Simulation summary

Task: estimate the PBEsol result for Co9AlGa2 (Immm, orthorhombic).
Answer: energy relative to the composition-weighted average of Co3Al and Co3Ga in their Fm-3m forms -1.171 meV per atom, Poisson's ratio (Hill) 0.354, speed of sound (longitudinal, polycrystalline) 5.838 km/s, S-wave velocity of the polycrystalline material 2.776 km/s and elastic-constant Debye temperature TD 417.7 K